Calculated properties

| Formula | Symmetry | Method | E_f [eV/atom] |
|---|---|---|---|
| Cs6SBr4 | R-3c | r2SCAN+rVV10 | -1.78 |
| monoclinic SnSbSe4 | C2/m, #12 | r2SCAN+rVV10 | -0.31 |
| tetragonal Zr10MnSb5 | I422, #97 | DFT (r2SCAN) | -0.71 |
| Fr2LiDyI6 | Fm-3m | r2SCAN+rVV10 | -1.66 |